Sn substituting for Ga near the a-HfO2/a-InGa3Zn2O8 interface, 1.4 Å into the amorphous InGa3Zn2O8 from interface 1; HSE06 (remark: one site in one model; shallow levels aren't counted; includes a wider rearrangement of the stack); thermodynamically stable charge state for all Fermi levels in the gap of amorphous InGa3Zn2O8: 1 e
hydrogen interstitial close to the amorphous Al2O3/amorphous InGa3Zn2O8 interface, 4.1 Å into the amorphous Al2O3 from interface 2, bonded to 1 O at charge +1, bonded to 2 Al at charge -1; r²SCAN (remark: one site in one model; shallow levels aren't counted); thermodynamically stable charge state for all Fermi levels in the gap of amorphous InGa3Zn2O8: 1 e